Calculations on layered hexagonal (held flat) Al0.67Sc0.33N with La on 12.5% of the cation sites (stress-free, one quasi-random Al26Sc16La6N48 cell) with HSE06 on r2SCAN+rVV10 geometries (remark: not checked against measurements) yield a valence band offset relative to the wurtzite phase (anion-aligned) of 0.61 eV and a CBM relative to wurtzite CBM (aligned at the anions) of -0.71 eV.
With HSE06 on r2SCAN+rVV10 geometries, we obtain for zinc blende GaN with Zn on 4.17% of the cation sites and Hf on 4.17% of the cation sites (stress-free, one quasi-random Ga44Zn2Hf2N48 cell) (remark: not checked against measurements) a valence band offset relative to the wurtzite phase (anion-aligned) of 0.37 eV and a CBM relative to wurtzite CBM (aligned at the anions) of -0.20 eV.
With HSE06 on r2SCAN+rVV10 geometries, we obtain for In-substituted AlN in the rocksalt structure (In cation-site fraction 16.7%) (zero stress, one Al₄₀In₈N₄₈ special quasirandom structure (SQS)) (remark: not checked against measurements) a valence band offset relative to the wurtzite phase (anion-aligned) of 0.62 eV and a CBM relative to wurtzite CBM (aligned at the anions) of 1.30 eV.
Calculations on Y-substituted AlN in the layered hexagonal phase, kept flat, with Y at 41.7% cation-site occupancy (zero stress, one Al₂₈Y₂₀N₄₈ special quasirandom structure (SQS)) with HSE06 on r2SCAN+rVV10 geometries (remark: not checked against measurements) yield a valence band offset relative to the wurtzite phase (anion-aligned) of 0.80 eV and a CBM relative to wurtzite CBM (aligned at the anions) of -0.41 eV.
With HSE06 on r2SCAN+rVV10 geometries, we obtain for sphalerite-type GaN with Ca and Ti occupying 12.5% and 12.5% of the cation sublattice, respectively (zero stress, one Ga₃₆Ca₆Ti₆N₄₈ special quasirandom structure (SQS)) (remark: not checked against measurements) a valence band offset relative to the wurtzite phase (anion-aligned) of -0.15 eV and a CBM relative to wurtzite CBM (aligned at the anions) of 0.09 eV.
Calculations on Ca-doped zincblende Al₀.₇₅Sc₀.₂₅N (6.25% cation substitution) with charge-compensating vacancies on 2.08% of the N sites (zero stress, one Al₃₃Sc₁₂Ca₃N₄₇ special quasirandom structure (SQS)) with HSE06 on r2SCAN+rVV10 geometries (remark: not checked against measurements) yield a valence band offset relative to the wurtzite phase (anion-aligned) of -0.19 eV and a CBM relative to wurtzite CBM (aligned at the anions) of -1.24 eV.
Calculations on ZB Al₀.₇₅Sc₀.₂₅N containing zirconium dopants on 12.5% of cation sites and compensating cation vacancies at a site fraction of 4.17% (zero stress, one Al₂₈Sc₁₂Zr₆N₄₈ special quasirandom structure (SQS)) with HSE06 on r2SCAN+rVV10 geometries (remark: not checked against measurements) yield a valence band offset relative to the wurtzite phase (anion-aligned) of 0.44 eV and a CBM relative to wurtzite CBM (aligned at the anions) of -0.54 eV.
Calculations on zinc blende Al0.75Sc0.25N with Hf on 12.5% of the cation sites and compensating vacancies on 4.17% of the cation sites (stress-free, one quasi-random Al28Sc12Hf6N48 cell) with HSE06 on r2SCAN+rVV10 geometries (remark: not checked against measurements) yield a valence band offset relative to the wurtzite phase (anion-aligned) of 0.44 eV and a CBM relative to wurtzite CBM (aligned at the anions) of -0.65 eV.
With HSE06 on r2SCAN+rVV10 geometries, we obtain for rock salt AlN with Zr on 18.8% of the cation sites and compensating vacancies on 6.25% of the cation sites (stress-free, one quasi-random Al36Zr9N48 cell) (remark: not checked against measurements) a valence band offset relative to the wurtzite phase (anion-aligned) of -0.02 eV and a CBM relative to wurtzite CBM (aligned at the anions) of -0.77 eV.
With HSE06 on r2SCAN+rVV10 geometries, we obtain for rock salt GaN with In on 33.3% of the cation sites (stress-free, one quasi-random Ga32In16N48 cell) (remark: not checked against measurements) a valence band offset relative to the wurtzite phase (anion-aligned) of 0.19 eV and a CBM relative to wurtzite CBM (aligned at the anions) of 0.17 eV.
With HSE06 on r2SCAN+rVV10 geometries, we obtain for layered hexagonal (held flat) Ga0.75Sc0.25N with Gd on 12.5% of the cation sites (stress-free, one quasi-random Ga30Sc12Gd6N48 cell) (remark: not checked against measurements; 4f levels left out) a valence band offset relative to the wurtzite phase (anion-aligned) of 0.84 eV and a CBM relative to wurtzite CBM (aligned at the anions) of -0.09 eV.
With HSE06 on r2SCAN+rVV10 geometries, we obtain for zb-Al₀.₆₇Sc₀.₃₃N:Y with Y on 12.5% of cation sites (zero stress, one Al₂₆Sc₁₆Y₆N₄₈ special quasirandom structure (SQS)) (remark: not checked against measurements) a valence band offset relative to the wurtzite phase (anion-aligned) of -0.04 eV and a CBM relative to wurtzite CBM (aligned at the anions) of -0.67 eV.
With HSE06 on r2SCAN+rVV10 geometries, we obtain for hexagonal GaN (layered, basal planes fixed flat) with 12.5% Mg cation-site occupancy and a compensating N-site vacancy fraction of 4.17% (zero stress, one Ga₄₂Mg₆N₄₆ special quasirandom structure (SQS)) (remark: not checked against measurements) a valence band offset relative to the wurtzite phase (anion-aligned) of 0.44 eV and a CBM relative to wurtzite CBM (aligned at the anions) of -0.07 eV.
Calculations on Y-substituted Al₀.₆₇Sc₀.₃₃N in the rocksalt structure (Y cation-site fraction 2.08%) (zero stress, one Al₃₁Sc₁₆YN₄₈ special quasirandom structure (SQS)) with HSE06 on r2SCAN+rVV10 geometries (remark: not checked against measurements) yield a valence band offset relative to the wurtzite phase (anion-aligned) of 1.19 eV and a CBM relative to wurtzite CBM (aligned at the anions) of -1.05 eV.
With HSE06 on r2SCAN+rVV10 geometries, we obtain for Gd-substituted AlN in the layered hexagonal phase, kept flat, with Gd at 25% cation-site occupancy (zero stress, one Al₃₆Gd₁₂N₄₈ special quasirandom structure (SQS)) (remark: not checked against measurements; 4f levels left out) a valence band offset relative to the wurtzite phase (anion-aligned) of 1.02 eV and a CBM relative to wurtzite CBM (aligned at the anions) of -0.47 eV.
With HSE06 on r2SCAN+rVV10 geometries, we obtain for Ca-doped zincblende Al₀.₆₇Sc₀.₃₃N (6.25% cation substitution) with charge-compensating vacancies on 2.08% of the N sites (zero stress, one Al₂₉Sc₁₆Ca₃N₄₇ special quasirandom structure (SQS)) (remark: not checked against measurements) a valence band offset relative to the wurtzite phase (anion-aligned) of 0.09 eV and a CBM relative to wurtzite CBM (aligned at the anions) of -0.93 eV.
Calculations on zb-GaN:Gd with Gd on 25% of cation sites (zero stress, one Ga₃₆Gd₁₂N₄₈ special quasirandom structure (SQS)) with HSE06 on r2SCAN+rVV10 geometries (remark: not checked against measurements; 4f levels left out) yield a valence band offset relative to the wurtzite phase (anion-aligned) of -0.02 eV and a CBM relative to wurtzite CBM (aligned at the anions) of -0.13 eV.
Calculations on layered hexagonal AlN co-doped with 4.17 cat% Zn and 2.08 cat% Ta, held flat (zero stress, one Al₄₅Zn₂TaN₄₈ special quasirandom structure (SQS)) with HSE06 on r2SCAN+rVV10 geometries (remark: not checked against measurements) yield a valence band offset relative to the wurtzite phase (anion-aligned) of 0.84 eV and a CBM relative to wurtzite CBM (aligned at the anions) of -0.01 eV.
With HSE06 on r2SCAN+rVV10 geometries, we obtain for zb-Al₀.₆₇Sc₀.₃₃N:Gd with Gd on 4.17% of cation sites (zero stress, one Al₃₀Sc₁₆Gd₂N₄₈ special quasirandom structure (SQS)) (remark: not checked against measurements; 4f levels left out) a valence band offset relative to the wurtzite phase (anion-aligned) of 0.01 eV and a CBM relative to wurtzite CBM (aligned at the anions) of -0.64 eV.
With HSE06 on r2SCAN+rVV10 geometries, we obtain for rock-salt AlN co-doped with 4.17 at.% Be and 4.17 at.% Hf (cation basis) (zero stress, one Al₄₄Be₂Hf₂N₄₈ special quasirandom structure (SQS)) (remark: not checked against measurements) a valence band offset relative to the wurtzite phase (anion-aligned) of 0.80 eV and a CBM relative to wurtzite CBM (aligned at the anions) of -0.16 eV.
Calculations on B-substituted Al₀.₇₅Sc₀.₂₅N in the rocksalt structure (B cation-site fraction 4.17%) (zero stress, one Al₃₄Sc₁₂B₂N₄₈ special quasirandom structure (SQS)) with HSE06 on r2SCAN+rVV10 geometries (remark: not checked against measurements) yield a valence band offset relative to the wurtzite phase (anion-aligned) of 0.93 eV and a CBM relative to wurtzite CBM (aligned at the anions) of -0.61 eV.
Calculations on sphalerite-type GaN with Mg and Hf occupying 16.7% and 16.7% of the cation sublattice, respectively (zero stress, one Ga₃₂Mg₈Hf₈N₄₈ special quasirandom structure (SQS)) with HSE06 on r2SCAN+rVV10 geometries (remark: not checked against measurements) yield a valence band offset relative to the wurtzite phase (anion-aligned) of -0.32 eV and a CBM relative to wurtzite CBM (aligned at the anions) of -0.11 eV.
Calculations on Ga-substituted Al₀.₈₃Sc₀.₁₇N in the rocksalt structure (Ga cation-site fraction 33.3%) (zero stress, one Al₂₄Ga₁₆Sc₈N₄₈ special quasirandom structure (SQS)) with HSE06 on r2SCAN+rVV10 geometries (remark: not checked against measurements) yield a valence band offset relative to the wurtzite phase (anion-aligned) of 0.76 eV and a CBM relative to wurtzite CBM (aligned at the anions) of -0.09 eV.
Calculations on rock salt AlN with Mg on 16.7% of the cation sites and Ta on 8.33% of the cation sites (stress-free, one quasi-random Al36Mg8Ta4N48 cell) with HSE06 on r2SCAN+rVV10 geometries (remark: not checked against measurements) yield a valence band offset relative to the wurtzite phase (anion-aligned) of 0.28 eV and a CBM relative to wurtzite CBM (aligned at the anions) of -0.66 eV.
Calculations on Er-substituted GaN in the rocksalt structure (Er cation-site fraction 4.17%) (zero stress, one Ga₄₆Er₂N₄₈ special quasirandom structure (SQS)) with HSE06 on r2SCAN+rVV10 geometries (remark: not checked against measurements; 4f levels left out) yield a valence band offset relative to the wurtzite phase (anion-aligned) of 0.27 eV and a CBM relative to wurtzite CBM (aligned at the anions) of -1.21 eV.
Calculations on zb-Al₀.₆₇Sc₀.₃₃N:Ga with Ga on 8.33% of cation sites (zero stress, one Al₂₈Sc₁₆Ga₄N₄₈ special quasirandom structure (SQS)) with HSE06 on r2SCAN+rVV10 geometries (remark: not checked against measurements) yield a valence band offset relative to the wurtzite phase (anion-aligned) of -0.16 eV and a CBM relative to wurtzite CBM (aligned at the anions) of -0.67 eV.
With HSE06 on r2SCAN+rVV10 geometries, we obtain for In-substituted Al₀.₇₅Sc₀.₂₅N in the rocksalt structure (In cation-site fraction 16.7%) (zero stress, one Al₂₈Sc₁₂In₈N₄₈ special quasirandom structure (SQS)) (remark: not checked against measurements) a valence band offset relative to the wurtzite phase (anion-aligned) of 0.88 eV and a CBM relative to wurtzite CBM (aligned at the anions) of 0.11 eV.
With HSE06 on r2SCAN+rVV10 geometries, we obtain for rock-salt GaN co-doped with 25 at.% Mg and 25 at.% Ti (cation basis) (zero stress, one Ga₂₄Mg₁₂Ti₁₂N₄₈ special quasirandom structure (SQS)) (remark: not checked against measurements) a valence band offset relative to the wurtzite phase (anion-aligned) of 0.00 eV and a CBM relative to wurtzite CBM (aligned at the anions) of -0.44 eV.
With HSE06 on r2SCAN+rVV10 geometries, we obtain for Sc-substituted AlN in the layered hexagonal phase, kept flat, with Sc at 27.1% cation-site occupancy (zero stress, one Al₃₅Sc₁₃N₄₈ special quasirandom structure (SQS)) (remark: not checked against measurements) a valence band offset relative to the wurtzite phase (anion-aligned) of 1.34 eV and a CBM relative to wurtzite CBM (aligned at the anions) of -0.40 eV.
With HSE06 on r2SCAN+rVV10 geometries, we obtain for zb-AlN:Sc with Sc on 16.7% of cation sites (zero stress, one Al₄₀Sc₈N₄₈ special quasirandom structure (SQS)) (remark: not checked against measurements) a valence band offset relative to the wurtzite phase (anion-aligned) of -0.23 eV and a CBM relative to wurtzite CBM (aligned at the anions) of -1.04 eV.
Calculations on Si-doped layered hexagonal Al₀.₇₅Sc₀.₂₅N with charge-compensating cation vacancies (Si on 12.5%, vacancies on 4.17% of cation sites), layers held flat (zero stress, one Al₂₈Sc₁₂Si₆N₄₈ special quasirandom structure (SQS)) with HSE06 on r2SCAN+rVV10 geometries (remark: not checked against measurements) yield a valence band offset relative to the wurtzite phase (anion-aligned) of 0.38 eV and a CBM relative to wurtzite CBM (aligned at the anions) of 0.01 eV.
Calculations on layered hexagonal AlN co-doped with 4.17 cat% Zn and 4.17 cat% Ti, held flat (zero stress, one Al₄₄Zn₂Ti₂N₄₈ special quasirandom structure (SQS)) with HSE06 on r2SCAN+rVV10 geometries (remark: not checked against measurements) yield a valence band offset relative to the wurtzite phase (anion-aligned) of 0.87 eV and a CBM relative to wurtzite CBM (aligned at the anions) of -0.24 eV.